DFT results

DD-PBE0 on HSE06 geometries gives a substitutional Re impurity at the Al site in Al1 N1 (charge -1, spin 5/2, about C3v symmetry, nucleus: Al with 4 N at 1.85 to 1.90 Å, 3.02 Å from the atom with the most spin, mean of 9 alike) (remark: the isotropic part lacks core polarization) a ²⁷Al isotropic hyperfine coupling constant of 3.23 MHz and a b(²⁷Al) = (A∥ − A_iso)/2 of -0.43 MHz.
HSE06 predicts that a substitutional N impurity at the O site complexed with a substitutional F impurity at the O site in θ-Al2O3 (charge -1, spin 1/2, on the O site with 3 Al at a mean 1.83 Å and the O site with 4 Al at a mean 1.93 Å, about C1 symmetry, nucleus: Al with 3 O at 1.77 to 1.80 Å and 1 F at 1.82 Å, with the most spin) (remark: this charge is never the stable one; the isotropic part lacks core polarization) has a ²⁷Al isotropic hyperfine coupling constant of 488 MHz and a b(²⁷Al) = (A∥ − A_iso)/2 of 23.8 MHz.